Calculated properties

Pt5ZnAl2 [Cmmm] was studied in PBEsol (remark: without LO-TO splitting), where its highest Γ-point phonon frequency equals 263 cm⁻¹.